Calculated properties

Mg2Pd4AuBi [R-3m], (11-20) surface, 11.3 Å film; AM05 (remark: doubtful: it includes the strain energy of another functional's geometry); surface energy σ: 1.08 J/m2
InRhO<sub>3</sub> [No. 62], (001) slab, 5.3 Å thick film; SevenNet-l3i5+D3(BJ) (machine-learned potential); surface energy σ: 1.41 J/m2
EuPdGe<sub>3</sub> [No. 107], (100) slab, 8.9 Å thick film; HSE06 (remark: doubtful: it includes the strain energy of another functional's geometry); surface energy σ: 0.76 J/m2
Ta<sub>3</sub>Al<sub>2</sub> [No. 127], (100) slab, 6.9 Å thick film; EAM (force field); surface energy σ: 1.09 J/m2
Sc6PAs5 [C2/m], (010) surface, 5.7 Å film; PBEsol; surface energy σ: 1.56 J/m2
TaNb<sub>2</sub>Mo<sub>3</sub> [No. 38], (010) slab, 9.6 Å thick film; r2SCAN; surface energy σ: 3.25 J/m2
In3Al2PSb4 [Cm], (010) surface, 4.4 Å film; PBEsol; surface energy σ: 0.43 J/m2
CdHfF6 [Fm-3m], (001) surface, 12.6 Å film; r2SCAN+D3(BJ)-ATM; surface energy σ: 0.39 J/m2
MnSn [No. 191], (10-11) slab, 10.6 Å thick film; PBEsol; surface energy σ: 1.61 J/m2
Tl3SeF [P21/m], (100) surface, 15.2 Å film; PBEsol; surface energy σ: 0.20 J/m2
LaRhAsO [No. 129], (100) slab, 8.2 Å thick film; mBEEF (remark: doubtful: it includes the strain energy of another functional's geometry); surface energy σ: 0.90 J/m2
zinc telluride [No. 136], (100) slab, 11.1 Å thick film; vdW-DF2 (remark: doubtful: it includes the strain energy of another functional's geometry); surface energy σ: 0.14 J/m2 [experiment: ZnTe (F-43m): surface energy = 0.56 J/m² ((110) face, fracture energy, fracture experiments)]
RhCu5Al6 [Cmmm], (010) surface, 6.3 Å film; PBEsol; surface energy σ: 1.28 J/m2
TiRh [No. 63], (010) slab, 9.3 Å thick film; mBEEF (remark: doubtful: it includes the strain energy of another functional's geometry); surface energy σ: 1.76 J/m2
Fe2Co2PtNi [P-3m1], (10-10) surface, 7.0 Å film; HSE06 (remark: doubtful: it includes the strain energy of another functional's geometry); surface energy σ: 2.64 J/m2
Cd<sub>3</sub>S<sub>2</sub>Te [No. 44], (100) slab, 6.4 Å thick film; PBEsol+D3(BJ) (remark: doubtful: it includes the strain energy of another functional's geometry); surface energy σ: 0.64 J/m2
AuSn<sub>5</sub>P<sub>4</sub> [No. 139], (110) slab, 11.1 Å thick film; PET-OMat-S (machine-learned potential); surface energy σ: 0.25 J/m2
BaGa2Si2 [Cmcm], (100) surface, 8.5 Å film; r2SCAN+SOC; surface energy σ: 0.76 J/m2
SrMn<sub>2</sub>F<sub>6</sub> [No. 162], (10-11) slab, 14.0 Å thick film; optB88-vdW (remark: doubtful: it includes the strain energy of another functional's geometry); surface energy σ: 0.66 J/m2
Ti<sub>2</sub>Ag<sub>5</sub> [No. 139], (110) slab, 6.1 Å thick film; WC (remark: doubtful: it includes the strain energy of another functional's geometry); surface energy σ: 1.64 J/m2
Fe<sub>6</sub>Co [No. 166], (0001) slab, 5.7 Å thick film; BEEF-vdW (remark: doubtful: it includes the strain energy of another functional's geometry); surface energy σ: 2.73 J/m2
Zn2SiO4 [I-42m], (101) surface, 4.0 Å film; rigid-ion Morse (force field); surface energy σ: 0.96 J/m2
Mg2IrSi2 [P4/mbm], (100) surface, 6.2 Å film; r2SCAN; surface energy σ: 1.55 J/m2
PtAg<sub>2</sub>Cu<sub>3</sub> [No. 160], (11-20) slab, 4.1 Å thick film; HSE06 (remark: doubtful: it includes the strain energy of another functional's geometry); surface energy σ: 1.33 J/m2